| Compound | Symmetry | System | Method | Result |
|---|---|---|---|---|
| W5Mo2 | C2/m, #12 | - | optB88-vdW | electronic density of states near the Fermi level (within about 0.2 eV) 0.528 states/eV per atom |
| Si2GeSn | R3m | (11-20) surface, 10.3 Å film, hydrogen-capped | DFT-r2SCAN | slab thickness between the outermost non-H nuclei 8.413 Å; d_min (non-H atoms only) 2.392 Å |